Calculated properties

With r2SCAN+rVV10, we obtain for an F atom (bonded to Hf of the surface) of reacted HF (split into F (on Hf) and H (on O)) on amorphous HfO2 with 6.7 F atoms/nm² (coverage 0.84 per nm²) (remark: one small patch, and a learned potential made the glass; the surface is metastable, as it has a lower form; other products may be lower) a F–Hf bond length to the surface of 1.93 Å and a height h above the top non-H atom of the adsorbate-free slab of -1.5 Å.